Simulation summary

| Crystal | Space group | System | Theory | Result | measured |
|---|---|---|---|---|---|
| SrB2H6 | R-3, no. 148 | - | r2SCAN | mass density 2.31 g/cm³; decomposition energy (negative if stable) 40 meV atom⁻¹; E_coh per atom 3.54 eV per atom | - |
| AlHfF7 | P21 | - | r2SCAN | ΔEf -4.0 eV per atom | - |
| K2Zr2Sn2O7 | P-3 | - | r2SCAN | mass density 3.77 g/cm³; decomposition energy (negative if stable) 115 meV atom⁻¹; E_coh per atom 5.51 eV per atom | - |
| CaRa2Si | P4/nmm, no. 129 | - | r2SCAN | ΔEf -0.3 eV per atom | - |
| HfCaLi2O4 | I-4m2, no. 119 | - | r2SCAN | ΔEf -3.0 eV per atom | - |
| CdHg2PdLi4 | R-3m, no. 166 | - | r2SCAN | G-modulus 15 GPa; modulus of elasticity in tension 41 GPa | - |
| Cu2KAs2 | I4/mmm, no. 139 | - | PBEsol with the coupling to phonons | Sommerfeld constant γ 4.59 mJ/(mol K²) | - |
| CuBiI | R-3m, no. 166 | - | r2SCAN+rVV10 | magnetization M 0.0 μB/atom | - |
| Hf2S | P6_3/mmc, no. 194 | - | r2SCAN+rVV10 | spectral bandwidth of optical hyperbolicity 0.00 eV; C* value in CIELAB colour space 3; CIELAB L* 76; CIE a* 1; CIELAB b* 3; smallest principal plasma frequency ħω_p 3.01 eV | - |
| ZnSO4 | Cmcm, no. 63 | - | r2SCAN, of the electrons alone | double refraction 0.030; refr. index 1.712 | ZnSO4 (Pnma): refractive index 1.658 (298 K) |
| Ca3La3(BO3)5 | P63mc | - | r2SCAN | magnetization M 0.0 μB/atom | - |
| K3NaGe4 | Cmcm | temperature: 300 | Boltzmann equation in PET-MAD, on a structure that the potential relaxed and DFT didn't | coherence fraction κC/κL at room temperature (MLIP, BTE) 30 %; four-phonon scattering fraction for heat-carrying phonons at room temperature (BTE, MLIP) 13 %; MLIP-BTE mean free path Λ50 at 50% thermal conductivity accumulation at room temperature 5.3 nm | - |
| RbP | P2_12_12_1, no. 19 | - | r2SCAN+rVV10 | mass density 3.19 g/cm³; decomposition energy (negative if stable) 1 meV atom⁻¹; E_coh per atom 2.72 eV per atom | - |
| Cs3Pb2F7 | C2/c | - | r2SCAN | ion-clamped dielectric constant 2.61; wavenumber of the lowest optical phonon at the Γ point 21 cm^-1; max. Gamma-point phonon frequency (incl. LO/TO splitting) 408 cm^-1; mean wavenumber of the polar vibrational modes 85 cm^-1 | - |
| In4GeSiS4 | P-3m1, no. 164 | - | HSE06 | V/N 28 Å³/atom | - |
| Al3Ca2Li | R-3m, no. 166 | - | r2SCAN, for the best-conducting or the mean polarisation | lowest plasmon resonance energy (max-conductivity or avg. polarization) 12.27 eV | - |